Calculated properties

Within DFT-HSE06, a thin film exposing the (11-20) face of Ba4CaTe5 (~10 Å thick ({110} of the parent cubic lattice)) is found to have a computed band gap of 2.2 eV.

Within HSE12, the (001) face of VMoTaO6 (space group P-421m) (17.1 Å thick layer) (remark: doubtful) is found to have a computed band gap of 0.7 eV.

Within DFT-HSE06, the (001) face of Ba5As2 (space group C2/c) (8.6 Å thick layer) is found to have a computed band gap of 0.0 eV.

Within HSE12, an atomically thin sheet of AsP3 (space group Pm) (4L) (remark: doubtful: the cells may differ in a second way, such as a distortion that only some of them made, so their differences needn't come from the stated change) is found to have a computed band gap of 0.0 eV.